Calculated properties

Q: What does rev-vdW-DF2 give for the reaction CH3C* → CH2C* + H* on Si-terminated tetragonal MoSi2(112)?
A: The TS C···H distance (bond cleavage) is 1.61 Å, the abs(ν$_{imag}$) at the TS, rigid slab is 1228 1/cm, the net atomic Bader charges summed over the adsorbate in the transition state is -1.78 e and the ZPE correction to E$_a$,fwd is -0.18 eV.

Q: What does rev-vdW-DF2 give for the reaction CH3C(CH)CC(CH)CH3* + O* → CH3C(C)CC(CH)CH3* + OH* on Ru(10-11) (remark: close to its periodic image, so may depend on the cell's size)?
A: The TS C···H distance (bond cleavage) is 1.33 Å, the H···O distance in the TS geometry (bond making) is 1.34 Å, the abs(ν$_{imag}$) at the TS, rigid slab is 1448 1/cm, the net atomic Bader charges summed over the adsorbate in the transition state is -1.58 e and the ZPE correction to E$_a$,fwd is -0.15 eV.

Q: What does rev-vdW-DF2 give for the reaction CH3C* → CH2C* + H* on Si-terminated HfSi(210) (axes b < c < a)?
A: The TS C···H distance (bond cleavage) is 1.65 Å, the abs(ν$_{imag}$) at the TS, rigid slab is 1003 1/cm, the net atomic Bader charges summed over the adsorbate in the transition state is -1.71 e and the ZPE correction to E$_a$,fwd is -0.14 eV.

Task: estimate the rev-vdW-DF2 result for CH$_3$CH$_2$CH$_2$(ads) → CH$_3$CH$_2$CH(ads) + H(ads) on Al-terminated Al$_3$Ti(110).
Answer: TS C···H distance (bond cleavage) 1.70 Å, abs(ν$_{imag}$) at the TS, rigid slab 791 1/cm, net atomic Bader charges summed over the adsorbate in the transition state -1.71 e and ZPE correction to E$_a$,fwd -0.19 eV

Task: estimate the rev-vdW-DF2 result for the surface dissociation step HCN* + * → CN* + H* on Ni/Si-terminated NiSi(111).
Answer: TS C···H distance (bond cleavage) 1.97 Å, abs(ν$_{imag}$) at the TS, rigid slab 322 1/cm, net atomic Bader charges summed over the adsorbate in the transition state -1.96 e and ZPE correction to E$_a$,fwd -0.15 eV

Task: estimate the rev-vdW-DF2 result for the reaction CH3CH(CH3)CH3* → CH3C(CH3)CH3* + H* on Al-terminated RuAl(100).
Answer: TS C···H distance (bond cleavage) 1.59 Å, abs(ν$_{imag}$) at the TS, rigid slab 1280 1/cm, net atomic Bader charges summed over the adsorbate in the transition state -0.69 e and ZPE correction to E$_a$,fwd -0.18 eV

Task: estimate the rev-vdW-DF2 result for CCCH$_2$CH(O)O* → CCCHCH(O)O* + H* on W(110).
Answer: TS C···H distance (bond cleavage) 1.52 Å, abs(ν$_{imag}$) at the TS, rigid slab 1014 1/cm, net atomic Bader charges summed over the adsorbate in the transition state -2.73 e and ZPE correction to E$_a$,fwd -0.17 eV

Task: estimate the rev-vdW-DF2 result for the reaction Me-amd* → CH3NC(CH3)NCH2* + H* on Ni(111) (Me-amd: N,N'-dimethylacetamidinate).
Answer: TS C···H distance (bond cleavage) 1.52 Å, abs(ν$_{imag}$) at the TS, rigid slab 981 1/cm, net atomic Bader charges summed over the adsorbate in the transition state -0.50 e and ZPE correction to E$_a$,fwd -0.17 eV